According to r2SCAN meta-GGA, Ca2Mg9Sr in R-3m has a nearest neighbours (Mg–Mg) of 3.08 Å, a nearest neighbours (Ca–Mg) of 3.60 Å and a nearest neighbours (Sr–Mg) of 3.60 Å.